Calculated properties

LDA (VWN) predicts that Li2Ga (space group Cmcm, orthorhombic) (+2% [010] uniaxial strain, lateral dimensions fixed) has a N(E) within ~0.2 eV of EF of 0.241 states/eV per atom.
r2SCAN+rVV10 gives HfNiSi2 (space group Pmn21) a N(E) within ~0.2 eV of EF of 0.253 states/eV per atom.